First-principles data

SiO2 on Si3N4, Si atom (bonded to 1 O at 1.57 Å and 3 N at 1.67 to 1.89 Å; 2.5 Å from the defect's centre; 0.4 Å into the amorphous Si3N4 from the interface) at an O vacancy (charge +2; 1.4 Å into the amorphous SiO2 from the interface) in a stack
functional: HSE06 ΔSCF
remark: atoms' shifts narrowly missed their lab check; one small model of the interface; the frozen core made Si's shifts 12% too large in test molecules
Si 2p chemical shift relative to the same atom in the absence of the defect: 1.33 eV

180° domain wall of (100) orientation in ZrO2 in its polar orthorhombic Pca2_1 structure, with the tetragonal pattern kept and the polar layers shifted by half a cell, at -1% biaxial strain across the polar axis
functional: r²SCAN
remark: not checked against measurements
domain wall energy per unit area: 384.7 mJ/m²
barrier for the whole wall to move one step, with oxygen staying in its cation tetrahedron: 4.1 mJ/m²
change of P across the DW, with O remaining inside its cation tetrahedron: 110.6 μC cm⁻²

t-phase ZrO2 (space group P42/nmc) with 6.25 cation% Ti, clamped to the polar phase's (001) plane at -1% biaxial strain, in its own lowest orientation, one quasi-random Zr30Ti2O64 cell
functional: r²SCAN+rVV10
average QTAIM atomic charge of Ti: 2.33 e
average QTAIM atomic charge of Zr: 2.70 e
average QTAIM atomic charge of O: -1.34 e

the reaction CH3CH* → CH3* + CH* on Rh(111)
functional: rev-vdW-DF2
stretched C–C distance of the dissociating bond in the transition state: 1.90 angstrom
imaginary frequency of the transition state (magnitude, rigid slab): 463 cm⁻¹
net Bader charge of the adsorbate at the transition state: -0.24 e
ZPVE correction to the forward barrier height: -0.02 eV

CH3N(C)CH2* dissociation to CH2N(C)CH2* + H* on Ni-terminated δ-Ni2Si(100) (cell axes ordered b < a < c)
functional: optB88-vdW//rev-vdW-DF2
remark: the same calculation in rev-vdW-DF2 missed its lab check
energy barrier for the surface reaction from the adsorbed initial state: 0.98 eV

monoclinic hafnium dioxide, N interstitial neighboring Hf-site Si, charge +1, C1 symmetry, local vibrational mode: the 2nd highest of 4, mainly a stretch of O-Si
functional: r²SCAN
remark: its lab check passed, but had no case like this
harmonic vibrational frequency: 974 cm⁻¹
ω_harm (defect ²⁸Si → ³⁰Si): 963 cm⁻¹
harmonic LVM frequency with one ¹⁶O located 1.62 Å from the defect Si replaced by ¹⁸O: 951 cm⁻¹

H penetration into RhAl(110) (Al/Rh termination), 1.3 H atoms/nm², from its most stable site up to 2.15 Å deep to that 2.15 to 4.3 Å deep
functional: BEEF-vdW on rescaled rev-vdW-DF2 geometries
remark: not checked against measurements
overall energy barrier without zero-point correction: 0.56 eV

parallel bilayer of HfS2 on H-MoTe2 in AbA CaB stacking, sites lettered from the bottom, anions in capitals, strained to a common lattice
functional: rev-vdW-DF2
remark: not checked against measurements; rough, as the gap is nearly or fully closed; sensitive to the choice of valence shells
stacking energy referenced to AbA BcA: 32.43 meV per unit cell
interlayer distance between facing atomic planes: 3.318 angstrom

reaction SiFCl2(g) + e⁻ → SiCl2⁻(g) + F(g)
functional: B2GP-PLYP-D3(BJ)//ωB97X-D3(BJ)
remark: not checked against measurements
thermodynamic energy threshold E_thr at 0 K: 3.48 eV

(11-20)-oriented α-AlF3, reaction Al(hfac)2* + F* + Hhfac(g) → Al(hfac)3* + HF(g) at a top Al atom (originally bonded to 5 F), 1.39 nm² cell
functional: r²SCAN+rVV10
remark: not checked against measurements; a state may be metastable
ligand-uptake reaction energy: 1.01 eV

CaHfO3 perovskite, (111) film at +2% biaxial strain, space group P21/c, pseudocubic axes a ≤ b ≤ c, single domain at 0 K and fixed strain
functional: r²SCAN+rVV10 with PBEsol's Born charges and ε∞
remark: not checked against measurements
directionally averaged static relative permittivity ε_r: 30.7
out-of-plane static κ: 29.4
static relative permittivity along the a axis: 24.9
static κ along the b axis: 24.9
ε_c(0): 42.4

single gas-phase pair of neutral Sr and Lu atoms, lowest electronic state found, the interaction energy over the bare nuclei's repulsion
functional: scalar-relativistic r²SCAN
remark: not checked against measurements
φ(r = 2.4 Å): 7.23e-05
φ(r = 2.6 Å): 2.28e-05
φ(r = 2.8 Å): -1.07e-05
φ(r = 3 Å): -2.99e-05